Calculated properties

Q: What does PBE0@PBE give for MgCdZn2O4 (space group P-42m)?
A: The computed band gap is 3.03 eV.

Task: estimate the HSEsol result for Ge2SnTiO6 (space group Pmm2).
Answer: computed band gap 2.70 eV

Task: estimate the HSE06 result for Pb2SnTiO6 (space group I4mm).
Answer: computed band gap 3.31 eV

Q: What does LDA give for an isolated sheet of HfZrS3Se?
A: The computed band gap is 0.56 eV.

Q: What does PBE give for BaSrZrNbO6 (space group P4mm)?
A: The computed band gap is 0.00 eV.

Q: What does PBE give for La2ScAlO6 (space group P4/mmm)?
A: The computed band gap is 2.96 eV.

Q: What does PBEsol give for Pt3Cu2Hg3 (space group P4mm) (+0.5% equibiaxial strain in (001))?
A: The computed band gap is 0.00 eV.

Task: estimate the HSEsol result for AlTaO4 (space group P2/c).
Answer: computed band gap 5.16 eV

Task: estimate the rSCAN result for perovskite KZnF3 (ε_[001] = -0.75%, uniaxial).
Answer: computed band gap 4.83 eV

Task: estimate the PBEsol result for Al7PAs5Sb (space group Cm) (on the lattice of Ga7PAs5Sb).
Answer: computed band gap 0.23 eV

Q: What does TPSS give for CuInO2 (space group P4mm) (at p = 8 GPa)?
A: The computed band gap is 0.00 eV.

Task: estimate the revTPSS result for Ge9Si (space group R3m) (+2.4% biaxial strain in the (0001) plane).
Answer: computed band gap 0.00 eV